Compound & Symmetry & Case & Theory & Result & lab value \\
\hline
PuPd8 & I4/mmm, tetragonal & (301) surface plane & RPBE & RPBE-calculated hydrogen adsorption energy ΔE_H* -0.45 eV & - \\
Zn2GeSiN4 & P21, monoclinic & - & the study of doping limits (r2SCAN+rVV10, against HSE06's band edges) & E_CBM − E_pin for n-type doping 0.58 eV; p-type doping limit above the VBM 1.47 eV & - \\
Al4SiC4 & P63mc, hexagonal & - & r2SCAN meta-GGA & density 3.03 g cm⁻³; E_hull (compound itself excluded from the hull) 51 meV atom⁻¹; crystal binding energy relative to isolated atoms 5.69 eV atom⁻¹ & density = 3.03 g/cm³ (hexagonal) \\
monoclinic LaPt2Ge2 & P21/c, monoclinic & - & r2SCAN meta-GGA & ΔHf -1.1 eV atom⁻¹ & - \\
RuNbO4 & I41md, tetragonal & - & r2SCAN meta-GGA & calculated band gap 0.0 eV & - \\
Gd7LuGa8O24 & Cm, monoclinic & (12-1) surface plane & r2SCAN meta-GGA & E_surf 1.4 J m-2 & - \\
Nb5W3 & P4/mmm, tetragonal & (104) surface plane & r2SCAN meta-GGA & vacuum work function 4.7 eV & - \\
ThRhSi3 & I4mm, tetragonal & - & r2SCAN meta-GGA & shear modulus 67 GPa; Young modulus 172 GPa & - \\
ScOsP & R3, rhombohedral & - & HSE06 hybrid DFT & calculated band gap 0.0 eV & - \\
ordered Mg0.5Hg0.5Te & I-42d, tetragonal & - & a fit to the RPA's screening (on r2SCAN's bands) & screening wave vector 1.10 Å⁻¹ & - \\
Ti3VC4 & Cmmm, orthorhombic & (201) surface plane & the study of adsorption in HSE06+D4 (starting from r2SCAN's structures) & E_ads(O) from HSE06+D4 0.24 eV & - \\
Ba3SiS5 & Pnma, orthorhombic & sodium dopant on a barium site (Na_Ba) & r2SCAN+rVV10, against HSE06's band edges & donor ionization energy 2.99 eV; acceptor level position above Ev 0.83 eV; min(ET − EV, EC − ET) for the deepest defect level 0.83 eV & - \\
Ni7VS16 & R-3, rhombohedral & - & r2SCAN meta-GGA & calculated band gap 0.5 eV & - \\
ordered In0.25Al0.75Sb & P-43m, cubic & - & the study of doping limits (r2SCAN+rVV10, against HSE06's band edges) & E_CBM − E_pin for n-type doping -0.059 eV; p-type doping limit above the VBM -0.48 eV & - \\
AgZnGa & F-43m, cubic & - & r2SCAN meta-GGA & V/N 19 Å³ per atom & - \\
Cu4MnSe4 & I-42m, tetragonal & neutral selenium-site vacancy (V_Se) & r2SCAN+rVV10 & change in total supercell magnetisation on introducing a vacancy 1.39 μB & - \\